DFT results

Formula & System & Method & Remark & Potential energy with respect to the substrate at rest and the projectile at infinite separation [eV] \\
\hline
reconstructed F-terminated a-SiO$_{2}$ surface & one impact of a neutral 15 eV Ar atom, incident along the normal, aimed at a point 0.1 Å from the highest atom, which is F, on a line that passes 0.10 Å from F 0.8 Å above the top and 1.02 Å from Si 0.4 Å below the top, slab at 0 K, at the moment of the greatest force on the projectile & r2SCAN+rVV10 on r2SCAN geometries & not checked against measurements; one trajectory, not a mean; a learned potential made the glass & 6.34 \\
bare (100)-oriented MgO surface & one impact of a neutral 35 eV Ar atom, incident along the normal, aimed at a point 0.1 Å from the middle of the widest gap between the top atoms, on a line that passes 1.40 Å from O at the top and 1.45 Å from Mg at the top, slab at 0 K, at the moment of the greatest force on the projectile & r2SCAN+rVV10 on r2SCAN geometries & not checked against measurements; one trajectory, not a mean & 14.73 \\
GaN(0001) with 0.75 ML Cl (three per four top-layer Ga atoms) & one impact of a neutral 35 eV Ar atom, incident along the normal, aimed at a point 0.1 Å from the middle of the widest gap between the top atoms, on a line that passes 0.89 Å from Ga 0.1 Å below the top and 0.96 Å from N 0.7 Å below the top, slab at 0 K, at the moment of the greatest force on the projectile & PBEsol on r2SCAN geometries & not checked against measurements; one trajectory, not a mean & 15.24 \\
p(2×2)-reconstructed Si(100) (initially bare, buckled dimers) after an uptake of 10.2 Cl atoms nm⁻² & one impact of a neutral 25 eV Xe atom, incident along the normal, aimed at a point 0.1 Å from the highest Si atom, on a line that passes 1.85 Å from Cl 1.0 Å above the top and 0.10 Å from Si at the top, slab at 0 K, at the moment of the greatest force on the projectile & r2SCAN+rVV10 on r2SCAN geometries & not checked against measurements; one trajectory, not a mean & 9.75 \\
bare Ru(0001) & one impact of a neutral 25 eV Ar atom, incident along the normal, on a line that passes 1.49 Å from Ru at the top and 1.54 Å from Ru at the top, slab at 0 K, at the moment of the greatest force on the projectile & r2SCAN+rVV10 on r2SCAN geometries & not checked against measurements; one trajectory, not a mean & 15.78 \\
bare amorphous Al$_{2}$O$_{3}$ & one impact of a neutral 5 eV H atom, incident along the normal, on a line that passes 0.79 Å from O 0.6 Å below the top and 0.88 Å from Al 1.2 Å below the top, slab at 0 K, at the moment of the greatest force on the projectile & r2SCAN+rVV10 on r2SCAN geometries & not checked against measurements; one trajectory, not a mean; a learned potential made the glass & 4.13 \\
bare ($\bar{1}$11)-oriented monoclinic HfO$_{2}$ surface & one impact of a neutral 25 eV Ar atom, incident at 75° from the normal, on a line that passes 1.67 Å from Hf 0.9 Å below the top and 1.94 Å from O 0.4 Å below the top, slab at 0 K, at the moment of the greatest force on the projectile & RPBE on r2SCAN geometries & not checked against measurements; one trajectory, not a mean & 4.23 \\
bare Mo(110) surface & one impact of a neutral 50 eV Ar atom, incident along the normal, on a line that passes 1.56 Å from Mo at the top and 1.68 Å from Mo at the top, slab at 0 K, at the moment of the greatest force on the projectile & r2SCAN+rVV10 on r2SCAN geometries & not checked against measurements; one trajectory, not a mean & 28.99 \\
structurally rearranged amorphous Si$_{3}$N$_{4}$ surface bearing NH$_{2}$ and NH groups & one impact of a neutral 5 eV H atom, incident along the normal, aimed at a point 0.1 Å from the highest Si atom, on a line that passes 0.60 Å from H 0.7 Å above the top and 0.66 Å from N at the top, slab at 0 K, at the moment of the greatest force on the projectile & r2SCAN+rVV10 on r2SCAN geometries & not checked against measurements; one trajectory, not a mean; a learned potential made the glass & 2.12 \\
free sheet of graphene & one impact of a neutral 5 eV Cl atom, incident along the normal, on a line that passes 1.10 Å from C at the top and 1.11 Å from C at the top, slab at 0 K, at the moment of the greatest force on the projectile & r2SCAN+rVV10 on r2SCAN geometries & not checked against measurements; one trajectory, not a mean & 2.96 \\
W(110) with 14.2 nm⁻² of F added to the clean surface & one impact of a neutral 15 eV Ar atom, incident along the normal, aimed at a point 0.1 Å from the middle of the widest gap between the top atoms, on a line that passes 1.92 Å from F 1.6 Å above the top and 1.74 Å from F 1.2 Å above the top, slab at 0 K, at the moment of the greatest force on the projectile & RPBE on r2SCAN geometries & not checked against measurements; one trajectory, not a mean & 11.48 \\
bare Si0.5Ge0.5(100), with buckled dimers (p(2×2)) & one impact of a neutral 50 eV Ar atom, incident along the normal, aimed at a point 0.1 Å from the highest Si atom, on a line that passes 0.10 Å from Si 0.9 Å below the top and 1.97 Å from Ge 3.1 Å below the top, slab at 0 K, at the moment of the greatest force on the projectile & r2SCAN+rVV10 on r2SCAN geometries & not checked against measurements; one trajectory, not a mean & 23.28 \\